## MoNbSi₂ (space group #156)
PBEsol results
E_f: -0.38 eV/atom

## Nb4CuGa (space group I422)
MS2 results
remark: doubtful: it includes the strain energy of another functional's geometry
E_f: -0.14 eV/atom

## Ga₄Ca (space group #139)
MS-B86bl results
E_f: -0.40 eV/atom

## Hg4SSe3 (space group R-3m)
rev-vdW-DF2 results
remark: doubtful: it includes the strain energy of another functional's geometry
E_f: -0.06 eV/atom

## ordered In₀.₂Ga₀.₈P₀.₆As₀.₄ (space group #160)
PBEsol results
E_f: -0.32 eV/atom

## Sr₂SCl₂ (space group #166)
rev-vdW-DF2 results
E_f: -2.52 eV/atom

## AuCsH₃ (space group #139)
r2SCAN+D3(BJ) results
E_f: -0.26 eV/atom

## AgKPCl₆ (space group #5)
MS1 results
remark: doubtful: it includes the strain energy of another functional's geometry
E_f: -0.77 eV/atom

## Al₄Ag₄S₅O₃ (space group #1)
optB88-vdW results
remark: doubtful: it includes the strain energy of another functional's geometry
E_f: -1.37 eV/atom

## Sn₄Pt₃Pd (space group #6)
rMS-RPBEl results
E_f: -0.57 eV/atom

## Na₄K₄SOSe₂ (space group #107)
r2SCAN results
E_f: -1.24 eV/atom

## ordered Ba₀.₅Sr₀.₅Cl₂ (space group #123), 1 + 1 superlattice
LDA results
E_f: -2.95 eV/atom